## O vacancy decorated with 2 H atoms in the interfacial region of orthorhombic Hf0.5Zr0.5O2(100) on amorphous Al2O3, 0.7 Å into the amorphous Al2O3 from interface 1
r2SCAN results
remark: one site in one model; the passivant doesn't stay bonded at the defect; the same calculation in HSE06 missed its lab check
thermodynamic transition level (+4/+2) with respect to the valence band maximum of orthorhombic Hf0.5Zr0.5O2: 1.80 eV